Calculated properties

Calculations on AgC2Cs (P4_2/mmc, tetragonal) with PET-MAD-S 1.6 (machine-learned potential) yield a volume of 30.5 Å³ per atom.